DFT results

[PBEsol] orthorhombic AuSnSb₂ in No. 65: K_0 = 72 GPa
[rev-vdW-DF2] (100)-oriented tetragonal Cs₂CaI₄ surface in No. 139, t_film = 15.1 Å: calculated bandgap energy = 3.4 eV
[r2SCAN] MgGa2GeN4 in I-42m, S substituting for N, 1 in 20: lattice parameter a = 4.632 Å, unit-cell parameter c = 8.940 Å, average distance from the dopant site to its 4 nearest neighbors = 2.301 Å, ΔV_atom/V_atom = 4.004 %
[r2SCAN] (11-20)-oriented rhombohedral PtAgCu₅Al surface in No. 160, t_film = 10.4 Å: average nearest-neighbor distance ⟨d_NN⟩ = 2.492 Å, film thickness measured between the outermost atomic centers = 8.711 Å, smallest interatomic separation = 2.398 Å
[PBEsol] AlSnO3 in P-31m, (11-20) surface, 7.5 Å film (remark: doubtful: a missing or small moment may come from starting with too little spin, or none): E_surf = 0.8 J/m2
[TM] (11-20)-oriented rhombohedral PtAuAg₂ surface in No. 166, t_film = 4.2 Å: work function = 4.7 eV
[PBEsol] (110)-oriented cubic MgHfZn₂ surface in No. 225, t_film = 9.1 Å: work function = 4.4 eV
[HSEsol] (010)-oriented orthorhombic NbCoAl surface in No. 62, t_film = 5.8 Å: calculated bandgap energy = 0.0 eV
[HSE06] Fe2AgAl3 in P4/mmm, (110) surface, 8.1 Å film: DOS near E_F (about ±0.2 eV) = 0.234 states/eV per atom, maximum site-projected spin moment = 2.773 Bohr magnetons
[HSEsol+SOC] HfGeSe in P4/nmm, (100) surface, 7.4 Å film: VBM depth below vacuum = 4.7 eV
[r2SCAN+SOC] (100)-oriented orthorhombic PtTe₅ surface in No. 65, t_film = 4.1 Å (remark: doubtful: it includes the strain energy of another functional's geometry): E_surf = 0.4 J/m2
[HSE03] tetragonal Nb₂MnPd in No. 123: DOS near E_F (about ±0.2 eV) = 0.348 states/eV per atom, avg. Fermi velocity v_F = 5.493 10⁵ m/s
[vdW-DF2] tetragonal Sc₂Pt₁₁AuIn₂ in No. 139: ΔH_f = -0.7 eV atom⁻¹
[r2SCAN] IrPd2Zn5 in I4/mmm, neutral Ir vacancy, 32-atom cell: DOS near E_F (about ±0.4 eV) = 0.293 states/eV per atom
[PBEsol] LaAgO in P4/nmm: ΔH_f = -2.0 eV atom⁻¹
[vdW-DF2] (110)-oriented tetragonal Nb₅Pd₄As₄ surface in No. 87, t_film = 14.8 Å: DOS near E_F (about ±0.2 eV) = 0.493 states/eV per atom
[r2SCAN] Sc2Ga3AlN6 in Cmmm: electron band mass = 0.27 m_0
[SOGGA] monoclinic BaSr₄SnS₆ in No. 12: ΔH_f = -1.8 eV atom⁻¹
[PBEsol] monoclinic Cd₃HgBeSTe₄ in No. 6: E_mix (ref. Cd₄BeSTe₄ and Hg₄BeSTe₄, both R3m) = -1.669 meV/atom
[PBEsol] Sc2In2AlGa2N7 in Cm: electron band mass = 0.21 m_0
[optB88-vdW] cubic Ca₆TaO₈ in No. 225, Sb on the Ca site, 16.7% Sb doping: DOS near E_F (about ±0.4 eV) = 0.006 states/eV per atom
[PBEsol] (110)-oriented tetragonal RuCuAl₃ surface in No. 107, t_film = 8.8 Å: work function = 4.5 eV
[WC] orthorhombic HfSe₂ in No. 29: orientationally averaged effective hole mass (harmonic average) = 0.265 m_0
[rVV10] tetragonal Ca₃Cu₂O₄Br₂ in No. 139: DOS near E_F (about ±0.4 eV) = 0.155 states/eV per atom
[HSE06] orthorhombic ordered Ti₅Ge₁.₅Si₁.₅ in No. 38, Sb on the Si site (site 2 of 2), substituted fraction x = 1/6: DOS near E_F (about ±0.4 eV) = 0.446 states/eV per atom
[r2SCAN] cubic PtNiC₆N₆ in No. 225, neutral N vacancy, supercell size: 28 atoms: total spin moment m_s of the cell = 4.999 Bohr magnetons, maximum site-projected spin moment = 1.684 Bohr magnetons
[MS-PBEl] (100)-oriented tetragonal YPd₂Si₂ surface in No. 139, t_film = 10.2 Å: DOS near E_F (about ±0.2 eV) = 0.568 states/eV per atom
[TM] (11-20)-oriented rhombohedral CaZnSbH surface in No. 166, t_film = 4.3 Å: calculated E_g^dir = 1.815 eV
[r2SCAN+SOC] (001)-oriented monoclinic MgAgF₄ surface in No. 14, t_film = 5.4 Å: calculated bandgap energy = 0.0 eV
[r2SCAN+rVV10] orthorhombic ordered WSe₀.₅Te₁.₅ in No. 26, isolated sheet, 2-layer slab (remark: doubtful): electron affinity (EA) = 3.6 eV
[HSE06] (11-20)-oriented rhombohedral RbNaHg₂Br₆ surface in No. 148, t_film = 10.7 Å: E_surf = 0.0 J/m2
[MACE-MPA-0 (machine-learned potential)] hexagonal Ni₃Ge in No. 194, neutral Ni vacancy, Ni-rich case, periodic cell with 24 atoms: defect formation enthalpy ΔH_f = 0.8 eV